Computed values

We ran RPBE on r2SCAN+rVV10 geometries on a shorted capacitor of polar (Pca21) Hf0.5Zr0.5O2 (001) between Si-ended CoSi2(001) electrodes (8 cation planes thick, ordered alloy, fluorite-type CoSi2 strained to fit the film, abrupt single-domain model, polarization counted from cubic fluorite, with 1/2 O removed for each outermost cation at its top interface, polarized toward the top interface) (remark: not checked against measurements; the electrode is strained by up to 5.1%) and found that its internal electric field along the film normal (positive along the polarization) is -1.0 MV/cm.

When the ligand-exchange pathway from TaH$_3$Br$_2$ + SiH$_4$ to TaH$_4$Br + SiH$_3$Br in the gas phase is calculated with CCSD(T)//ωB97X-D3(BJ) (remark: not checked against measurements; the saddle lies below the separated products; its basis overbinds saddles with such heavy atoms, so the barrier is probably too low), the enthalpy of activation at 298 K (singlet pathway, from separated reactants) is 67.2 kJ/mol.

When a C atom (bonded to 3 H and C; one of 4 alike) of intact adsorbed Si(OEt)4 on bare Ge(100) in the p(2×2) buckled-dimer reconstruction (at a coverage of 0.78/nm²) is calculated with r2SCAN ΔSCF on r2SCAN+rVV10 geometries (remark: its lab check passed, but had no case like this), the C 1s binding energy (referenced to the vacuum level of the adsorbate-free surface, calibrated to one measured line) is 289.93 eV.

When a WS$_2$ stack of 6 layers with layer stacking AbA BcB CaC AbA CaC AbA, sites lettered from the bottom (site letters run upward through the stack, cations lowercase and anions uppercase) is calculated with LDA (remark: not checked against measurements; the LDA lacks long-range dispersion), the interlayer binding energy per interface is 12.09 meV/Å^2.

We ran r²SCAN on Sn at the coincidence boundary between Ru (0001) and WC-prototype TaN (0001) terminated by Ta (solute replacing Ru, d = 1.2 Å from the interface plane, solute density 1/1.01 nm⁻², coincidence cell 16:13, twist 13.9°, ε(TaN) = 2.2%, 2.2%) (remark: not checked against measurements; an idealized interface, with no sites tried inside the TaN) and found that its segregation energy from substitutional solution in bulk ruthenium (negative when the solute is bound) is -0.21 eV.

When a wurtzite-phase Al$_{0.67}$Sc$_{0.33}$N (0001) layer between two grounded Ti-terminated TiN (111) contacts (8 cation planes thick, ordered alloy with zigzag chains of the rarer cation, rock-salt TiN strained to fit the film, abrupt single-domain model, with Nb in place of the metal of the electrode's first plane at its top interface, at the top electrode) is calculated with r2SCAN+rVV10 (remark: this method missed its lab check; the electrode is strained by up to 5.6%; includes any change in the interface's bonding), the change in the interfacial barrier E$_C$ − E$_F$ on ferroelectric switching (P away from minus toward the electrode) is -0.90 eV and the effective screening length is -0.035 Å.

When Re on Zn's site in wurtzite ZnO [P63mc] (charge +2, spin 3/2, about Cs symmetry, nucleus: Zn with 4 O at 1.94 to 1.99 Å, 3.55 Å from the atom with the most spin, mean of 2 alike) is calculated with HSE06 (remark: the isotropic part lacks core polarization), the ⁶⁷Zn HFC tensor eigenvalue of least magnitude is 7.12 MHz, the principal component of A(⁶⁷Zn) with the second-largest absolute value is 7.22 MHz and the ⁶⁷Zn HFC tensor eigenvalue of greatest magnitude is 8.69 MHz.

When a C atom (in C8H11O2Si; bonded to 3 H and O; one of 2 alike) of reacted SiPh(OMe)3 (split into C8H11O2Si (on O) and CH3O (on Si)) on dried a-SiO$_2$ slab with a free OH coverage of 1.4 nm⁻² and strained Si exposed at the surface (at a coverage of 0.69/nm²) is calculated with r2SCAN ΔSCF on r2SCAN+rVV10 geometries (remark: not checked against measurements; one small patch, and a learned potential made the glass; the surface is metastable, as it has a lower form; other products may be lower), the initial-state part of the C 1s shift (relative to C bonded to 3 H and O in gaseous SiPh(OMe)3) is -0.27 eV.